When CoTi2 (space group Fm-3m) is calculated with DFT-PBEsol (remark: without LO-TO splitting), the highest phonon wavenumber at q = 0 (without LO–TO splitting) is 274 1/cm.

We ran SevenNet-l3i5 (machine-learned potential) on Al2O6PbZr (space group P-3m1, #164) (remark: without LO-TO splitting) and found that its highest phonon wavenumber at q = 0 (without LO–TO splitting) is 802 1/cm.

We ran SevenNet-l3i5 (machine-learned potential) on CdZnSn2O6 (space group R3) (remark: without LO-TO splitting) and found that its highest phonon wavenumber at q = 0 (without LO–TO splitting) is 581 1/cm.

We ran PET-MAD-S 1.6 (machine-learned potential) on ordered ZnSe0.25Te0.75 (space group I-42m, #121) (remark: without LO-TO splitting) and found that its highest phonon wavenumber at q = 0 (without LO–TO splitting) is 201 1/cm.

When C2SiW (space group R3m, #160) is calculated with DFT-PBEsol (remark: without LO-TO splitting), the highest phonon wavenumber at q = 0 (without LO–TO splitting) is 781 1/cm.

We ran PET-OMat-S (machine-learned potential) on Hg5Se4Te (space group I-4m2) (remark: without LO-TO splitting) and found that its highest phonon wavenumber at q = 0 (without LO–TO splitting) is 149 1/cm.

When Pt3TeO6 (space group R3) is calculated with CHGNet 0.3.0 (machine-learned potential) (remark: doubtful: it relaxed to a cell whose proportions differ from the given one's by over 8%; without LO-TO splitting), the highest phonon wavenumber at q = 0 (without LO–TO splitting) is 499 1/cm.

We ran CHGNet 0.3.0 (machine-learned potential) on ReO3-type tungstia (-1% biaxial strain in the (110) plane) (remark: without LO-TO splitting) and found that its highest phonon wavenumber at q = 0 (without LO–TO splitting) is 532 1/cm.